With r²SCAN, we obtain for Li4Mg3HgHf2O10 in C2, no. 5 an atomic volume of 10.4 Å3/atom.

Calculations on Li2SrCr2Se5 in P2/c, no. 13 with r²SCAN yield a volumetric mass density of 4.68 g/cm^3, an energy above the lowest-energy combination of other phases of 52 meV per atom and a cohesive energy (E_coh) of 3.77 eV atom⁻¹.

With r²SCAN, we obtain for PbTcO3 in R-3c, no. 167 an atomic volume of 12.6 Å3/atom.

With r²SCAN, we obtain for NiFe2S3 in R-3c, no. 167 a volumetric mass density of 4.92 g/cm^3, an energy above the lowest-energy combination of other phases of 97 meV per atom, a cohesive energy (E_coh) of 4.24 eV atom⁻¹ and an electronic density of states at the Fermi level N(EF) of 0.35 per eV per atom.

With r²SCAN, we obtain for Ti4Mn4AlH2 in Cmcm a compression modulus of 70 GPa.

With r²SCAN+DMFT at 600 K with a fixed double counting, paramagnetic, we obtain for Y3VPd12 in Im-3m, no. 229 (double counting: fixed, bands: r2scan, kelvin: 600) a paramagnetic DMFT band gap of 0.0 eV, a DMFT long-time local moment along one axis in the paramagnetic state, maximum over sites of 0.75 μB and a largest instantaneous local magnetic moment along one axis from DMFT of 2.15 μB.

Calculations on the (210) Heusler Fe2TiGa surface with r²SCAN (remark: perhaps lowered by a distortion) yield a surface energy per unit area of 1.87 J/m^2.

With r²SCAN, we obtain for the (001) Fe3ReO8 surface in P1, no. 1 (remark: may be polar) a surface energy per unit area of 0.39 J/m^2.